First-principles data

Crystal & Case & Functional & Remark & E$_{ads}$ − E$_{ads}$(clean surface), positive if weaker [eV] \\
\hline
RuCp2 adsorbed on Ru(10-15) precovered with 11.8 H per nm² & 1.69 nm² cell & RPBE//rev-vdW-DF2 & the same calculation in rev-vdW-DF2 missed its lab check on clean surfaces; an adsorbate's ring lies on the surface, and has nearly left its metal; an adsorbed state may be short-lived; it binds differently on the clean surface & 1.23 \\
CH3CHOH adsorbed on Rh(111) precovered with 1.9 (Cp) per nm² & 1.57 nm² cell & r2SCAN+rVV10//rev-vdW-DF2 & the same calculation in rev-vdW-DF2 missed its lab check on clean surfaces; the slab's lower magnetic state isn't used; the clean surface's cell may differ in width & 0.15 \\
MoOF$_4$ adsorbed on Mo(110) already carrying 7.1 CH$_3$ adsorbates per square nanometre & simulation cell of 1.12 nm² in the surface plane & optB88-vdW//rev-vdW-DF2 & the same calculation in rev-vdW-DF2 missed its lab check on clean surfaces; the layer rearranges into a higher form than its reference, and a lower one may exist; it may split as it lands & 1.81 \\
CH$_2$CHCH$_2$ on the Al/Ir-terminated (110) surface of IrAl at an initial Al(CH$_3$) coverage of 5.9 nm⁻² & simulation cell of 1.02 nm² in the surface plane & r2SCAN+rVV10//rev-vdW-DF2 & the same calculation in rev-vdW-DF2 missed its lab check on clean surfaces; it binds differently on the clean surface & 2.33 \\
HF adsorbed on Ru/Si-terminated CsCl-type RuSi(110) precovered with 10.3 F per nm² & simulation cell of 0.97 nm² in the surface plane & r2SCAN+rVV10//rev-vdW-DF2 & the same calculation in rev-vdW-DF2 missed its lab check on clean surfaces; the surface itself rearranges; the layer rearranges into a lower form than its reference; the layer has a lower arrangement that the search missed; the search may have missed a lower arrangement of the layer; may include a further rebuilding of the surface; the layer is metastable; it binds differently on the clean surface & -0.41 \\
chd adsorbed on Ir(111) precovered with 2.5 Me-amd per nm² & 1.61 nm² cell, Me-amd: N,N'-dimethylacetamidinate, chd: 1,3-cyclohexadiene & rev-vdW-DF2 & this method missed its lab check on clean surfaces; the clean surface's cell may differ in width & 0.90 \\
Al(CH3)2 adsorbed on Al-terminated γ-TiAl(110) precovered with 4.4 N(CH3)2 per nm² & simulation cell of 1.37 nm² in the surface plane & r2SCAN+rVV10//rev-vdW-DF2 & the same calculation in rev-vdW-DF2 missed its lab check on clean surfaces; the layer rearranges into a higher form than its reference, and a lower one may exist; an adsorbed state may be short-lived; the slab's lower magnetic state isn't used & 0.16 \\
HF/Si-terminated Mo$_3$Si(110) with an F precoverage of 8.9 nm⁻² & simulation cell of 1.35 nm² in the surface plane & rev-vdW-DF2 & this method missed its lab check on clean surfaces; the surface itself rearranges; it binds differently on the clean surface & -0.64 \\
CH2CCC adsorbed on Ni/Si-terminated NiSi(111) precovered with 13.0 Si per nm² & 1.16 nm² cell & rev-vdW-DF2 & this method missed its lab check on clean surfaces; the surface itself rearranges; the clean surface was searched harder than the layer & 1.13 \\
Co(tmeda)Cl2 adsorbed on Si-terminated CoSi2(111) precovered with 5.4 CH3 per nm² & 1.49 nm² cell, tmeda: tetramethylethylenediamine & rev-vdW-DF2 & this method missed its lab check on clean surfaces; the surface itself rearranges; an adsorbed state may be short-lived; the clean surface was searched harder than the layer & 0.25 \\
SiH$_4$/Si-terminated TaSi$_2$(10-12) with an F precoverage of 15.7 nm⁻² & simulation cell of 1.53 nm² in the surface plane & RPBE//rev-vdW-DF2 & the same calculation in rev-vdW-DF2 missed its lab check on clean surfaces; the surface itself rearranges; the layer rearranges into a lower form than its reference; an adsorbed state may be short-lived; it may split as it lands; the layer has a lower arrangement that the search missed; the search may have missed a lower arrangement of the layer; may include a further rebuilding of the surface; the clean surface was searched harder than the layer; it binds differently on the clean surface & 0.38 \\
RhCl3 on Si-terminated MnP-type RhSi(011) (cell axes b < a < c) pre-covered with 8.2 I/nm² & in-plane cell area 1.58 nm² & RPBE//rev-vdW-DF2 & the same calculation in rev-vdW-DF2 missed its lab check on clean surfaces; the layer rearranges into a higher form than its reference, and a lower one may exist; an adsorbed state may be short-lived; it may split as it lands & 3.20 \\
SiH$_2$Cl$_2$ on the Co/Si-terminated (100) surface of CoSi at an initial PF$_3$ coverage of 4.3 nm⁻² & simulation cell of 1.17 nm² in the surface plane & rev-vdW-DF2 & this method missed its lab check on clean surfaces; an adsorbed state may be short-lived; it may split as it lands & 0.78 \\
Ru(acac)2(CO)2 adsorbed on Al-terminated RuAl(100) precovered with 22.3 Ru per nm² & 1.61 nm² cell, acac: acetylacetonate & RPBE//rev-vdW-DF2 & the same calculation in rev-vdW-DF2 missed its lab check on clean surfaces; the program warned about an electronic state; the search may have missed a lower arrangement of the layer; it binds differently on the clean surface & 0.49 \\
SiH$_3$CH$_3$/CH$_2$CHCH$_2$-covered δ-Ni$_2$Si(100) (b < a < c, Ni-terminated, 2.9 CH$_2$CHCH$_2$/nm²) & simulation cell of 1.05 nm² in the surface plane & optB88-vdW//rev-vdW-DF2 & the same calculation in rev-vdW-DF2 missed its lab check on clean surfaces; the layer rearranges into a higher form than its reference, and a lower one may exist; it may split as it lands & 0.45 \\